## PbTa3S6 in P63/mcm
r²SCAN results
6s-projected local density of states at the Fermi level per eV per lead atom: 0.004
6p-projected local density of states at the Fermi level per eV per lead atom: 0.11
5d-projected local density of states at the Fermi level per eV per tantalum atom: 0.66
3p-projected local density of states at the Fermi level per eV per sulfur atom: 0.067

## Ba$_{2}$Pd$_{4}$Zn$_{3}$Ga in P$\bar{4}$m2
r²SCAN results
5d-projected local density of states at the Fermi level per eV per barium atom: 0.61
4d-projected local density of states at the Fermi level per eV per palladium atom: 0.23
3d-projected local density of states at the Fermi level per eV per zinc atom: 0.007
4s-projected local density of states at the Fermi level per eV per gallium atom: 0.060
4p-projected local density of states at the Fermi level per eV per gallium atom: 0.79

## Pd$_{8}$Al$_{2}$Ge in C2/m
r²SCAN results
4d-projected local density of states at the Fermi level per eV per palladium atom: 0.27
3p-projected local density of states at the Fermi level per eV per aluminum atom: 0.38
4s-projected local density of states at the Fermi level per eV per germanium atom: 0.073
4p-projected local density of states at the Fermi level per eV per germanium atom: 0.53

## Ag$_{3}$Br$_{2}$Cl$_{2}$ in P$\bar{1}$
r2SCAN+rVV10 results
4d-projected local density of states at the Fermi level per eV per silver atom: 0.25
4p-projected local density of states at the Fermi level per eV per bromine atom: 0.34
3p-projected local density of states at the Fermi level per eV per chlorine atom: 0.22

## Ca$_{2}$NiAs$_{2}$ in Cmc2$_{1}$
r²SCAN results
3d-projected local density of states at the Fermi level per eV per calcium atom: 0.18
3d-projected local density of states at the Fermi level per eV per nickel atom: 0.95
4s-projected local density of states at the Fermi level per eV per arsenic atom: 0.005
4p-projected local density of states at the Fermi level per eV per arsenic atom: 0.43

## BaRh2Zn3 in Cmcm
r²SCAN results
5d-projected local density of states at the Fermi level per eV per barium atom: 0.56
4d-projected local density of states at the Fermi level per eV per rhodium atom: 0.40
3d-projected local density of states at the Fermi level per eV per zinc atom: 0.012

## Sc2Ir5P2 in P4/mmm
r²SCAN results
3d-projected local density of states at the Fermi level per eV per scandium atom: 0.16
5d-projected local density of states at the Fermi level per eV per iridium atom: 0.38
3p-projected local density of states at the Fermi level per eV per phosphorus atom: 0.11

## Sc$_{3}$Co in Pnma
r²SCAN results
3d-projected local density of states at the Fermi level per eV per scandium atom: 0.97
3d-projected local density of states at the Fermi level per eV per cobalt atom: 0.38

## Ce2GeNbN5 in Cmc21
r²SCAN results
5d-projected local density of states at the Fermi level per eV per cerium atom: 0.11
4f-projected local density of states at the Fermi level per eV per cerium atom: 1.63
4s-projected local density of states at the Fermi level per eV per germanium atom: 0.006
4p-projected local density of states at the Fermi level per eV per germanium atom: 0.012
4d-projected local density of states at the Fermi level per eV per niobium atom: 0.45
2p-projected local density of states at the Fermi level per eV per nitrogen atom: 0.042

## MnNi2Pt3 in Cmmm
r²SCAN results
3d-projected local density of states at the Fermi level per eV per manganese atom: 0.25
3d-projected local density of states at the Fermi level per eV per nickel atom: 1.03
5d-projected local density of states at the Fermi level per eV per platinum atom: 0.44

## Ti$_{4}$RhGa$_{3}$ in P4/mmm
r²SCAN results
3d-projected local density of states at the Fermi level per eV per titanium atom: 1.23
4d-projected local density of states at the Fermi level per eV per rhodium atom: 0.57
4s-projected local density of states at the Fermi level per eV per gallium atom: 0.029
4p-projected local density of states at the Fermi level per eV per gallium atom: 0.20

## Ti$_{6}$ZnSb$_{2}$ in P$\bar{6}$2m
r²SCAN results
3d-projected local density of states at the Fermi level per eV per titanium atom: 0.93
3d-projected local density of states at the Fermi level per eV per zinc atom: 0.046
5s-projected local density of states at the Fermi level per eV per antimony atom: 0.004
5p-projected local density of states at the Fermi level per eV per antimony atom: 0.045

## LaIr2Al9 in I41/amd
r²SCAN results
5d-projected local density of states at the Fermi level per eV per lanthanum atom: 0.64
4f-projected local density of states at the Fermi level per eV per lanthanum atom: 0.17
5d-projected local density of states at the Fermi level per eV per iridium atom: 0.30
3p-projected local density of states at the Fermi level per eV per aluminum atom: 0.22

## Pd$_{7}$P in Aea2
r²SCAN results
4d-projected local density of states at the Fermi level per eV per palladium atom: 0.46
3p-projected local density of states at the Fermi level per eV per phosphorus atom: 0.28

## LaZnIn2 in Cmcm
r²SCAN results
5d-projected local density of states at the Fermi level per eV per lanthanum atom: 0.87
4f-projected local density of states at the Fermi level per eV per lanthanum atom: 0.10
3d-projected local density of states at the Fermi level per eV per zinc atom: 0.014
5s-projected local density of states at the Fermi level per eV per indium atom: 0.072
5p-projected local density of states at the Fermi level per eV per indium atom: 0.31

## La2Pt3In5 in Cmc21
r²SCAN results
5d-projected local density of states at the Fermi level per eV per lanthanum atom: 0.76
4f-projected local density of states at the Fermi level per eV per lanthanum atom: 0.10
5d-projected local density of states at the Fermi level per eV per platinum atom: 0.23
5s-projected local density of states at the Fermi level per eV per indium atom: 0.064
5p-projected local density of states at the Fermi level per eV per indium atom: 0.48

## Mg3Au2Zn2 in Cmmm
r²SCAN results
5d-projected local density of states at the Fermi level per eV per gold atom: 0.056
3d-projected local density of states at the Fermi level per eV per zinc atom: 0.005

## Hf$_{2}$SnSb$_{3}$ in P$\bar{4}$m2
r²SCAN results
5d-projected local density of states at the Fermi level per eV per hafnium atom: 0.40
5s-projected local density of states at the Fermi level per eV per tin atom: 0.044
5p-projected local density of states at the Fermi level per eV per tin atom: 0.19
5s-projected local density of states at the Fermi level per eV per antimony atom: 0.020
5p-projected local density of states at the Fermi level per eV per antimony atom: 0.23

## Ni$_{3}$P (trinickel phosphide) in Pnma
r²SCAN results
3d-projected local density of states at the Fermi level per eV per nickel atom: 0.57
3p-projected local density of states at the Fermi level per eV per phosphorus atom: 0.31

## Co$_{5}$Pt$_{4}$ in I4/mmm
r²SCAN results
3d-projected local density of states at the Fermi level per eV per cobalt atom: 0.59
5d-projected local density of states at the Fermi level per eV per platinum atom: 0.31

## CaNiCuGa in R3m
r²SCAN results
3d-projected local density of states at the Fermi level per eV per calcium atom: 0.25
3d-projected local density of states at the Fermi level per eV per nickel atom: 0.52
3d-projected local density of states at the Fermi level per eV per copper atom: 0.11
4s-projected local density of states at the Fermi level per eV per gallium atom: 0.038
4p-projected local density of states at the Fermi level per eV per gallium atom: 0.61

## V6MnRh in Amm2
r²SCAN results
3d-projected local density of states at the Fermi level per eV per vanadium atom: 0.53
3d-projected local density of states at the Fermi level per eV per manganese atom: 0.38
4d-projected local density of states at the Fermi level per eV per rhodium atom: 0.20

## HoRh$_{2}$B$_{2}$C in I4/mmm
r²SCAN results
5d-projected local density of states at the Fermi level per eV per holmium atom: 0.24
4d-projected local density of states at the Fermi level per eV per rhodium atom: 0.52
2p-projected local density of states at the Fermi level per eV per boron atom: 0.14
2p-projected local density of states at the Fermi level per eV per carbon atom: 0.28

## La$_{2}$PdGa$_{2}$ in C2/m
r²SCAN results
5d-projected local density of states at the Fermi level per eV per lanthanum atom: 0.48
4f-projected local density of states at the Fermi level per eV per lanthanum atom: 0.061
4d-projected local density of states at the Fermi level per eV per palladium atom: 0.089
4s-projected local density of states at the Fermi level per eV per gallium atom: 0.016
4p-projected local density of states at the Fermi level per eV per gallium atom: 0.20

## Ca3Ni2O7 in Cmc21
r2SCAN+U results
3d-projected local density of states at the Fermi level per eV per calcium atom: 0.014
3d-projected local density of states at the Fermi level per eV per nickel atom: 0.044
2p-projected local density of states at the Fermi level per eV per oxygen atom: 0.21

## ScAuIn$_{2}$ in P4/mmm
r²SCAN results
3d-projected local density of states at the Fermi level per eV per scandium atom: 0.88
5d-projected local density of states at the Fermi level per eV per gold atom: 0.12
5s-projected local density of states at the Fermi level per eV per indium atom: 0.044
5p-projected local density of states at the Fermi level per eV per indium atom: 0.26

## Zr$_{2}$Cu$_{3}$Ga$_{4}$ in Cmce
r²SCAN results
4d-projected local density of states at the Fermi level per eV per zirconium atom: 0.71
3d-projected local density of states at the Fermi level per eV per copper atom: 0.098
4s-projected local density of states at the Fermi level per eV per gallium atom: 0.022
4p-projected local density of states at the Fermi level per eV per gallium atom: 0.22

## Gd$_{3}$Sn$_{7}$ in Cmmm
r²SCAN results
5d-projected local density of states at the Fermi level per eV per gadolinium atom: 0.45
4f-projected local density of states at the Fermi level per eV per gadolinium atom: 0.057
5s-projected local density of states at the Fermi level per eV per tin atom: 0.052
5p-projected local density of states at the Fermi level per eV per tin atom: 0.28

## Mn$_{2}$Pd$_{5}$Pt$_{2}$ in P$\bar{1}$
r²SCAN results
3d-projected local density of states at the Fermi level per eV per manganese atom: 0.20
4d-projected local density of states at the Fermi level per eV per palladium atom: 0.85
5d-projected local density of states at the Fermi level per eV per platinum atom: 0.87

## Cs$_{3}$Sr(BO$_{3}$)$_{2}$ in P$\bar{3}$m1
r²SCAN results
4d-projected local density of states at the Fermi level per eV per strontium atom: 0.11
2p-projected local density of states at the Fermi level per eV per boron atom: 0.001
2p-projected local density of states at the Fermi level per eV per oxygen atom: 0.94

## Zr3NiCuAuAl3 in P-6
r²SCAN results
4d-projected local density of states at the Fermi level per eV per zirconium atom: 0.72
3d-projected local density of states at the Fermi level per eV per nickel atom: 0.20
3d-projected local density of states at the Fermi level per eV per copper atom: 0.14
5d-projected local density of states at the Fermi level per eV per gold atom: 0.12
3p-projected local density of states at the Fermi level per eV per aluminum atom: 0.19

## Mn$_{4}$AlGeC$_{2}$ in P$\bar{6}$m2
r²SCAN results
3d-projected local density of states at the Fermi level per eV per manganese atom: 0.71
3p-projected local density of states at the Fermi level per eV per aluminum atom: 0.15
4s-projected local density of states at the Fermi level per eV per germanium atom: 0.039
4p-projected local density of states at the Fermi level per eV per germanium atom: 0.21
2p-projected local density of states at the Fermi level per eV per carbon atom: 0.16